Computed values

bimolecular oxidative-addition reaction between PtCl2(CO)(g) and HF(g) producing PtHCl2F(CO)(g); ωB97X-D3(BJ); Hirshfeld stockholder charge of the first reactant's platinum atom: 0.41 e; length of the reacting F–H bond in the second reactant: 0.93 Å; Mayer bond order (MBO) of the reactive F–H bond in the second reactant: 0.97; net atomic charge of F in the second reactant from Hirshfeld analysis: -0.22 e